Simulation summary

## cyclic C(CHCH3)CHCHCHCH adsorbed on the Mo(110) surface
rev-vdW-DF2 results
remark: this method missed its lab check on binding energies
harmonic free energy of adsorption at 10 Pa and 200 °C: -2.34 eV
harmonic free energy of adsorption at 10 Pa and 300 °C: -2.04 eV
harmonic free energy of adsorption at 10 Pa and 400 °C: -1.75 eV